Computed values

According to AM05, Mo6InAs (space group No. 200) has a density of states within about 0.2 eV of the Fermi energy of 0.519 states/eV per atom.